First-principles data

[transition-state theory on RPBE with r2SCAN+rVV10's prefactor] a single Ga adatom on W(100) (remark: the same calculation in r2SCAN+rVV10 missed its lab check on barriers): single-path hopping rate in the most favorable direction at 25 °C = 1e-05 s⁻¹, single-path hopping rate in the most favorable direction at 100 °C = 0.037 s⁻¹, single-path hopping rate in the most favorable direction at 250 °C = 420 s⁻¹, single-path hopping rate in the most favorable direction at 400 °C = 76000 s⁻¹
[r2SCAN] MoSi2 (molybdenum disilicide) in I4/mmm, B at a vacancy trap on the Si sublattice, B next to 5 Si and 5 Mo: net Bader charge of boron = -0.55 e, B Bader volume = 10.6 Å3
[DD-PBE0 on HSE06 geometries] Si (silicon), pair made of a substitutional S dopant and a substitutional Au dopant (S_Si–Au_Si), charge +1, spin 1, about C3v symmetry, nucleus: Si with 4 Si at 2.34 to 2.36 Å, 3.85 Å from the atom with the most spin, mean of 6 alike (remark: the ground state is unsure): Voronoi spin population of the atom = 0.044 electrons
[HSE06] interstitial hydrogen near the SiO2-on-Si0.5Ge0.5(001) interface, Si0.5Ge0.5 strained to Si, 5.4 Å into the amorphous SiO2 from interface 1, bonded to 1 O at charge +1, bonded to 1 Si at charge -1 (remark: one site in one model; its depth differs with its charge): total spin moment in charge state +1 = 0.00 μB, d_min of the H atom (bond to O, q = +1) = 1.031 Å, IAO charge of the H atom, charge state +1 = 0.41 e
[BEEF-vdW on rev-vdW-DF2 geometries] pristine (001) facet of monoclinic-phase ZrO2, ordered monolayer of the alcohol C10H5F17O (R-OH → RO* + H*, R = 1H,1H,2H,2H-perfluorodecyl, H* on a surface anion) (remark: not checked against measurements; the surface may rebuild to a lower form; a small difference, which magnifies errors): energy change per molecule added on taking the packing density from 2.48 to 3.73 per nm² (negative if energy is released) = -1.8 eV
[r2SCAN + one-dimensional multiphonon theory with HSE06 coupling] beta-gallium oxide in C2/m, Pd substitutional on Ga (Pd_Ga), on the Ga site with 6 O neighbours at a mean 2.00 Å, net spin 0 μB at charge +1 and 1 μB at charge 0 (remark: from an extrapolated curve; other routes probably dominate; depends on where the coupling is taken; such values missed their lab check badly, and real capture can be far faster): direct MPE electron capture cross section at room temperature (initial charge +1) = 3.8e-15 cm²
[r2SCAN ΔSCF on r2SCAN+rVV10 geometries] AlN(10-10), with one OH on each top Al and one H on each top N, Zr atom (bonded to 4 Cl, and to 2 O of the surface) of intact adsorbed ZrCl4, coverage 1.08 per nm² (remark: not checked against measurements; the surface is metastable, as it has a lower form; less sure for a transition metal in a compound): ΔBE(Zr 3d5/2) vs. gas-phase ZrCl4 (reference Zr bonded to 4 Cl) = -2.17 eV, initial-state Zr 3d5/2 chemical shift referenced to Zr bonded to 4 Cl atoms in the free ZrCl4 molecule = -1.15 eV, Zr 3d5/2 BE shift due to final-state effects, referenced to Zr with 4 bonded Cl neighbors in ZrCl4 vapor = -1.02 eV
[RPBE//rev-vdW-DF2] elementary step SiH2I2* → SiH2I* + I* on the Si termination of Mo3Si(110) at 7.4 nm⁻² Br precoverage, 1.35 nm² cell (remark: the layer rearranges into a higher form than its reference, and a lower one may exist; the reactant is unbound in this method, so this means little): forward barrier E_a,fwd, referenced to the adsorbed reactant = 2.89 eV
[r2SCAN+rVV10] one Cr atom on free-standing pristine monolayer 1H-WSe2, at 6% biaxial tension, at the transition state for passing through (remark: the top is a crossing of two electronic states): atom–sheet distance, measured from the sheet's mid-plane = 1.45 Å, Cr Bader charge = 0.74 e, Hirshfeld atomic spin moment, Cr = 3.30 μB, total spin magnetic moment = 2 μB, shortest Cr–Se distance d_min = 2.32 Å, shortest Cr–W distance d_min = 2.62 Å
[LDA] monolayer In2Se2Te in the α-In2Se3 structure with atomic sequence Se–In–Se–In–Te from bottom to top, the polar form is the one with its fourfold metal below, in a form with sixfold metals and the middle anion off-centre, on the polar form's lattice (remark: not checked against measurements; rough, as the gap is nearly or fully closed; the gap closes away from the polar form, so it's sensitive to the k-mesh): energy relative to the polar form = 38.81 meV per 5-atom cell
[RPBE//r2SCAN+rVV10] initially clean Ag(111) after adsorption of 13.9 O atoms per nm², removal of one surface atom as AgO(g), 0.86 nm² cell (remark: not checked against measurements; a rebuilt layer, which a real surface needn't reach; an upper bound): lowest removal energy found among the sites, with any ligands supplied by the surface = 3.32 eV
[r2SCAN with half a core hole] amorphous In-Ga-Zn-O (In:Ga:Zn = 5:1:3), O atom (neighbours In at 2.07 Å (which has 5 O), In at 2.10 Å (5 O), In at 2.18 Å (5 O), In at 2.46 Å (6 O)), defect-free, quenched sample 5, 1 eV broadening, energy scale calibrated to ZnO's measured peak (remark: not checked against measurements; a learned potential made the glass): O K-edge XAS peak cross-section (1st of 2 peaks) = 1.01 Mb, O K-edge XANES peak height (absolute cross section, 2nd of 2 peaks) = 1.23 Mb